{"formula": "monoclinic Sr3MnSi2O8", "sg": "C2/c", "xc": "PBE+U", "net moment [μB per atom]": 0.36}